Calculated properties

formula, symmetry, case, functional, result
Pb2ZrTiO6, "R3m, #160", -1% biaxial strain in the (0001) plane, r2SCAN, mean atomic volume 13.4 Å^3/atom
CdZn4S5, R3m, -, PBEsol, hole eff. mass (directional harmonic avg.) 0.509 m_e
CsGeFI2, "P4/mmm, #123", -, vdW-DF-cx, calculated bandgap 0.62 eV
Zr2Ti2CoPt, "C2/m, #12", +2% biaxial strain in the (100) plane, PBEsol, lattice constant a 8.619 angstrom; cell parameter along the b axis 5.407 angstrom; c-axis length 5.379 angstrom; calculated density 8.746 g/cm3; nearest-neighbor distance averaged over all atoms 2.660 angstrom; shortest Co–X distance (X in the first shell) 2.544 angstrom
Mg2ZnN2, "I4/mmm, #139", -, PBE, mean atomic volume 12.2 Å^3/atom
TaNbN2, Pmm2, +1% biaxial strain in the (001) plane, PBEsol, calculated bandgap 0.00 eV
SnSi5Ge6, "C2, #5", +3% uniaxial strain along [010], GFN1-xTB (tight binding), mean atomic volume 24.0 Å^3/atom
Ba3ZrTi2O9, P4mm, -0.5% uniaxial strain along [001], r2SCAN, lattice constant a 4.086 angstrom; c-axis length 12.13 angstrom; calculated density 6.091 g/cm3; nearest-neighbor distance averaged over all atoms 2.162 angstrom; shortest O–X distance (X in the first shell) 1.904 angstrom; first-shell O bond distance (max.) 2.104 angstrom